Simulation summary

* clean Ru(0001), reaction [C5H7O2]* + Ru(dmbd)(CO)3 → [C5H7O2]Ru(dmbd)(CO)2* + CO (Ru(dmbd)(CO)3 = tricarbonyl(2,3-dimethylbutadiene)ruthenium) at a full inhibitor layer of acetylacetone (enol) (bound by Hacac → C5H7O2* + ½ H2; 2.5 per nm²), less one molecule per cell,, 1.57 nm² supercell: optB88-vdW//r2SCAN+rVV10 (remark: not checked against measurements; other bonds change too) reaction energy including product desorption, relative to the separated reactants 0.51 eV
* *Mo(CH$_3$)Cl → *Mo(CH$_3$) + *Cl over Mo(110): optB88-vdW//rev-vdW-DF2 (remark: this method puts whole depositions too far uphill) ΔE$_r$ (each adsorbed species calculated separately) 0.27 eV